Calculated properties

- the reaction AlH3(N(CH3)3)* → AlH3* + N(CH3)3* on Al/Ir-terminated IrAl(110) precovered with 6.8 Cl per nm², 1.02 nm² cell: harmonic transition-state theory on r²SCAN+rVV10//rev-vdW-DF2 (remark: the same calculation in rev-vdW-DF2 missed its lab check on clean surfaces' barriers; any barrier to entering the layer is left out; may be too fast, as any rise to the separated fragments isn't counted) log10 of the reactive uptake coefficient at 300 °C, excluding site blocking by the layer 0.0
- lone Mn adatom at a step of Ir(100) whose edge runs along a close-packed row: PBEsol adsorption energy difference between the foot of the step and the terrace (step minus terrace, negative if the step is favored) -0.349 eV
- SnO<sub>2</sub> (P42/mnm) heavily doped with Se to 1.7×10²¹ cm⁻³ (3.12% substitution of O), periodic neutral dopants, r2SCAN lattice of the undoped material, dopant site symmetry m, SOC not included: TASK on r²SCAN geometries (remark: not checked against measurements; another form is close in energy, and other methods may prefer it) computed Se p gap-level centroid, E − E<sub>VBM</sub> 0.82 eV, computed low-energy edge of the Se p gap level, E − E<sub>V</sub> 0.78 eV, computed selenium p gap-level top above the VBM 0.85 eV, occupation of the Se p level between the VBM and CBM 100 %, selenium share of the selenium p level in the band gap 46 %
- rearrangement cyclo[C(CH<sub>3</sub>)(NCH<sub>3</sub>)N(CH<sub>3</sub>)Si]* → SiN(C(CH<sub>3</sub>)(NCH<sub>3</sub>))(CH<sub>3</sub>)* on Ni (111): harmonic transition-state theory on r²SCAN+rVV10//rev-vdW-DF2 (remark: the same calculation in rev-vdW-DF2 missed its lab check on barriers; the saddle has no imaginary mode on a rigid slab) common logarithm of the rate constant of the back reaction in s⁻¹ at 300 °C 7.0
- reaction MoH2(NH3)Cp2* → MoH(NH3)Cp2* + H* on Mo/N-terminated β-Mo2N(001): rev-vdW-DF2 (remark: this method missed its lab check; an adsorbate's ring lies on the surface, and has nearly left its metal; the barrier may be far too high, as the path may not begin at the reactant's lowest pose) transition-state energy relative to the adsorbed reactant 0.85 eV
- gaseous AlBr3(py), name: tribromo(pyridine)aluminium: G0W0@ωB97X-D3(BJ)//ωB97X-D3(BJ) (remark: not checked against measurements) electron binding energy of occupied level 2, numbered downward from the highest with degenerate levels taken together 10.2 eV, electron binding energy of occupied level 3, numbered downward from the highest with degenerate levels taken together 10.6 eV, electron binding energy of occupied level 4, numbered downward from the highest with degenerate levels taken together 11.1 eV, electron binding energy of occupied level 5, numbered downward from the highest with degenerate levels taken together 11.6 eV, electron binding energy of occupied level 6, numbered downward from the highest with degenerate levels taken together 11.8 eV, electron binding energy of occupied level 7, numbered downward from the highest with degenerate levels taken together 12.3 eV
- Ga-Zn-O in the amorphous phase (Ga:Zn at. ratio 1:5), O atom (bonded to 4 Zn; 3.47 Å from the defect) at interstitial H (charge +1; as a hydroxyl; nearest metals Zn at 2.3 Å, Zn at 2.3 Å, Zn at 2.4 Å, Zn at 2.6 Å and Zn at 2.9 Å): LAK on r²SCAN geometries (remark: such values missed their lab check; a learned potential made the glass) ¹⁷O NMR quadrupolar coupling parameter C_Q -2.49 MHz
- lone Co adatom at a square-microfaceted A step on Pt(111): transition-state theory on RPBE with PBEsol's prefactor (remark: the same calculation in r2SCAN+rVV10 missed its lab check on barriers) rate constant k(25 °C) per path for hops along the step's lower edge 16 s⁻¹, rate constant k(100 °C) per path for hops along the step's lower edge 3500 s⁻¹, rate constant k(250 °C) per path for hops along the step's lower edge 1.6e+06 s⁻¹, rate constant k(400 °C) per path for hops along the step's lower edge 4.7e+07 s⁻¹
- bare Cu(111), band of the rock of CH3 bonded to N (the 3rd highest in wavenumber of 3 such; one mode per cell) at the reacting site after the step SiMe3(NMe2) → SiMe3* + NMe2*, 0.9 nm² cell: PBEsol (remark: not checked against measurements; the product may have lower forms) I<sub>IR</sub> per cell (E ⊥ surface) 0.0 km/mol
- beta-Ga2O3 [C2/m], Hf on Ga's site next to Zn on Ga's site, in its lowest form at each charge: HSE06 (remark: the supercell may bias an open shell's anisotropy; its two charges lie on unlike sites or axes; not checked against measurements) Fermi level above E<sub>V</sub> at which the stable charge state changes between +1 and 0, for a hydrostatic volume change of -1.5% 0.595 eV, Fermi level above E<sub>V</sub> at which the stable charge state changes between +1 and 0, for a hydrostatic volume change of +1.5% 0.601 eV, CTL (+1/0) referenced to the valence band edge, -2% in-plane biaxial strain on (001) 0.495 eV, CTL (+1/0) referenced to the valence band edge, +2% in-plane biaxial strain on (001) 0.625 eV, CTL (+1/0) referenced to the valence band edge at -1% strain, uniaxial loading along [100] 0.563 eV, CTL (+1/0) referenced to the valence band edge at +1% strain, uniaxial loading along [100] 0.632 eV
- 8-formula-unit KTaO<sub>3</sub> perovskite supercell with 4 Na substituted for K, one quasi-random cell, stress-free, space group Pmmm, pseudocubic axes a ≤ b ≤ c: PBEsol (remark: the same calculation in r2SCAN+rVV10 missed its lab check; functionals give different space groups; the soft mode is very sensitive to the pseudopotentials) polar soft-mode frequency ω<sub>SM</sub> along a 55 1/cm, soft-mode frequency along the b axis 38 1/cm, soft-mode frequency (E ∥ c) 45 1/cm, soft-mode share of the a-axis lattice permittivity 0.83, relative contribution of the soft mode to the lattice dielectric constant along b 0.94, fraction of the c-axis ionic permittivity due to the soft mode 0.94
- aqueous cleavage of the Si-Si bond of SiH-Si at a corner of a ten-atom cage cut from silicon and capped with H, as on a (111) face (a cluster model of silicon) by water (helped by H3PO4), 3 further explicit waters, etchant at 1 mol/L, a second alternative to the lowest path found, direct path with no adduct: PBE0-D3(BJ)/SMD//B3LYP-D4 (remark: this method missed its lab check) activation free energy at 25 °C (largest rise from the reactants or any earlier minimum) 161.7 kJ/mol
- WCl<sub>5</sub> adsorbed on monolayer WSe<sub>2</sub> (freestanding), adsorbed without dissociation, 0.66/nm²: r²SCAN+rVV10 (remark: the gap nearly closes, so it's sensitive to the cell and method) shortest nonbonded distance from Cl of the adsorbed species to Se of the substrate surface 3.63 Å, largest change in W–Cl bond distance upon adsorption 0.012 Å
- In-Zn-O in the amorphous phase (In:Zn at. ratio 5:1), Zn atom (neighbours O at 1.91, 1.91, 2.04 and 2.09 Å; nearest metal Zn at 2.68 Å), quenched sample no. 3, free of defects: r²SCAN ΔSCF (remark: not checked against measurements; a learned potential made the glass) Zn 2p core-level binding energy shift relative to the Zn average in the defect-free film -0.13 eV
- aqueous cleavage of the Si-Si bond of SiH(OH)-SiH2 in the ring SiH(OH)(SiH2)5 (a cluster model of amorphous silicon) by F⁻, 1 M etchant, 3 more waters treated explicitly, associative channel: ωB97M-V/C-PCM//B3LYP-D4 (remark: this method missed its lab check; the change with temperature is unreliable; rough, as its top isn't a saddle) log10 of the per-bond transition state theory rate in s⁻¹ at 80 °C in 1 M etchant 5.6
- a-InGaZnO (In:Ga:Zn = 3:1:2), O atom (bonded to 3 In and 1 Ga; 2.42 Å from the defect) at an O vacancy holding two H (charge 0; as two H on metals; the missing O was bonded to 1 In and 2 Zn; nearest metals Zn at 2.0 Å, In at 2.0 Å, Zn at 2.3 Å, In at 3.2 Å and Ga at 3.5 Å): r2SCAN (remark: not checked against measurements; a learned potential made the glass; with the core hole its sign may differ) initial-state O 1s binding energy relative to the average for oxygen in the defect-free film 0.69 eV, ΔE<sub>B</sub>(O 1s, initial state) with respect to the same site in the defect-free cell -0.11 eV
- single H substituting for one O in amorphous In–Al oxide of composition In:Al = 2:1, per-site values, averaged: HSE06 (relaxed in HSE06) (remark: a learned potential made the glass; not checked against measurements; in r2SCAN it would probably ionise first at some sites) ΔE‡ of the lowest-barrier H hop among metals, defect charge +1 1.19 eV
- the reaction Rh(CH2CHCH2)(CO)2(g) + 17/6 O3(g) → Rh(s) + 3 CO2(g) + 2 CO(g) + 5/2 H2O(g): optB88-vdW//rev-vdW-DF2 (remark: this method missed its lab check, putting depositions too far uphill) electronic reaction energy ΔE<sub>r</sub> -20.70 eV, reaction Gibbs energy at 200 °C with all gaseous species at partial pressures of 1 bar -22.95 eV, reaction Gibbs energy at 300 °C with all gaseous species at partial pressures of 1 bar -23.43 eV, reaction Gibbs energy at 400 °C with all gaseous species at partial pressures of 1 bar -23.90 eV
- MgF<sub>2</sub> in its bulk form [P42/mnm], etch reaction MgF2(s) + PEt3(g) → MgF2(PEt3)(g): RPBE//r²SCAN+rVV10 (remark: only r2SCAN+rVV10 has a lab check's verdict) net reaction energy per atom removed 2.11 eV
- O<sub>3</sub>* on CH<sub>3</sub>-precovered Ru(0001), 5.9 CH<sub>3</sub> nm⁻², in-plane cell area 1.02 nm²: rev-vdW-DF2 (remark: includes a transfer of charge that depends on the cell, and is probably overstated; an adsorbed state may be short-lived; only a state on top of the layer, and a chemisorbed one may have been missed; it may split as it lands) longest O–O bond in the adsorbed species 1.35 Å
- the reaction RuCl2(CO)3* → RuCl2(CO)2* + CO* on Al-terminated RuAl(100) precovered with 5.6 CH3 per nm², 1.07 nm² cell: rev-vdW-DF2 (remark: the layer rearranges into a higher form than its reference, and a lower one may exist) transition-state Ru–C bond length for the bond being broken 2.61 Å, modulus of the imaginary harmonic frequency of the transition structure on a rigid slab 128 1/cm, net Bader charge on the adsorbate in the activated complex -1.59 e, ΔZPE‡ (forward) -0.04 eV
- gas-phase dissociation Ni(OH)(dmamp) → Ni(OH) + dmamp, dmamp: 1-dimethylamino-2-methyl-2-propoxo: B2GP-PLYP-D3(BJ)//ωB97X-D3(BJ) (remark: not checked against measurements; the double hybrid and the other functionals disagree; spin-contaminated; an electronic state is unsure) bond cleavage energy at 0 K 5.06 eV
- 4H-SiC [P6<sub>3</sub>mc], Cl<sub>C</sub>–Vac<sub>Si</sub> complex, at the h site of C and the k site of Si, spin moment 2 μB in charge state +1 and 1 μB in charge state 0: r2SCAN (remark: the spin is unsure; from an extrapolated curve; such barriers missed their lab check, and real ones can be far lower) classical activation energy for electron capture at charge +1, from the CC diagram 1.51 eV
- pre-reaction complex of the gas-phase ligand exchange MoBr<sub>4</sub> + SiCl<sub>4</sub> → MoBr<sub>3</sub>Cl + SiBrCl<sub>3</sub>, spin triplet: r²SCAN-D4//ωB97X-D3(BJ) (remark: not checked against measurements) enthalpy change from the free reactants at 298 K -6.5 kJ/mol
- Ga1 In1 O4 Zn1 [R3m], Nb<sub>Zn</sub> defect, ordered model, q = +3, n<sub>def</sub> = 1×10²⁰ cm⁻³, without phonon-carrier scattering: PBEsol (partly with r²SCAN force constants) + T-matrix and Boltzmann transport (remark: the same calculation in r2SCAN missed its lab check on dopants that give free carriers; the real, disordered material conducts heat much less well) average defect scattering rate of 1 THz phonons from mass contrast alone 0.020 ns⁻¹, average defect scattering rate of 1.5 THz phonons from mass contrast alone 0.13 ns⁻¹
- reaction Si2H6* + Cl* → SiH3SiH2* + HCl* on Si-terminated PtSi(011) (axes b < a < c) precovered with 6.3 Cl per nm², in-plane cell area 1.58 nm²: rev-vdW-DF2 (remark: the barrier may be too high, as the path starts above the reactants' lowest state; the surface itself rearranges; the layer rearranges into a higher form than its reference, and a lower one may exist) transition-state Si–H bond length for the bond being broken 1.83 Å, forming H-Cl bond distance at the TS 1.76 Å, modulus of the imaginary harmonic frequency of the transition structure on a rigid slab 779 1/cm, net Bader charge on the adsorbate in the activated complex -0.18 e, ΔZPE‡ (forward) -0.10 eV
- surface reaction SiCl<sub>3</sub>CH<sub>2</sub>CHCH<sub>2</sub>_ads → SiCl<sub>2</sub>CH<sub>2</sub>CHCH<sub>2</sub>_ads + Cl_ads on CoSi<sub>2</sub>(110), Co/Si termination: optB88-vdW//rev-vdW-DF2 (remark: the same calculation in rev-vdW-DF2 missed its lab check) transition-state energy relative to the adsorbed reactant 0.58 eV, E<sub>TS</sub> − E(gas-phase reactant) -0.90 eV
- Ti on Zr's site in amorphous Zr41Si11N48, mean over sites: RPBE on r²SCAN geometries (remark: not checked against measurements; a learned potential made the glass) substitution energy relative to bulk Ti and bulk Zr 0.18 eV
- wet-etch step in which aqueous F⁻ breaks the Si-O bond of the SiO<sub>2</sub> cluster model Si(OH)<sub>2</sub>F-OSiH<sub>3</sub>, 1 M etchant, 2 more waters treated explicitly, associative channel: LC-ωPBE-D3(BJ)/SMD//B3LYP-D4 (remark: this method missed its lab check; the change with temperature is unreliable) log10 of the per-bond transition state theory rate in s⁻¹ at 80 °C in 1 M etchant 3.9
- hexagonal La<sub>2</sub>O<sub>3</sub>, C<sub>O</sub> defect, charge 0, spin 1, on the O site with 6 La at a mean 2.73 Å, about C2h symmetry, nucleus: O with 4 La at 2.34 to 2.44 Å, 5.08 Å from the atom with the most spin, mean of 2 alike: DD-PBE0 on HSE06 geometries isotropic ¹⁷O HFCC -1.29 MHz, anisotropic part b of the ¹⁷O hyperfine interaction (A∥ = a<sub>iso</sub> + 2b) -0.53 MHz, electric quadrupole interaction constant eQV_zz/h of O-17 -0.51 MHz, spin-up minus spin-down electron count in the atom's Voronoi cell 0.005 electrons
- aqueous Ta-O scission with HF as the etching species (TaO(OH)<sub>2</sub>-OTaO(OH)<sub>2</sub> cluster for Ta<sub>2</sub>O<sub>5</sub>), extra explicit H2O: 2, etchant: 1 mol/L, path: alternative to lowest found, mechanism: metal binds incoming group first: ωB97M-V/SMD//B3LYP-D4 (remark: this method missed its lab check; the metal has fewer neighbors than in many solids, so may react far more easily than its film; the metal may hold too few waters; ωB97M-V's barriers on metals are below measured ones; forms with a further bridge, which can be much lower, were left out) activation free energy at 25 °C (largest rise from the reactants or any earlier minimum) 74.0 kJ/mol
- a-InGaZnO (In:Ga:Zn = 1:3:6), Ga atom (bonded to 4 O at 1.82 to 1.90 Å), quenched sample no. 7, free of defects: LAK on r²SCAN geometries (remark: such values missed their lab check; a learned potential made the glass) gallium-71 quadrupolar coupling C_Q 18.2 MHz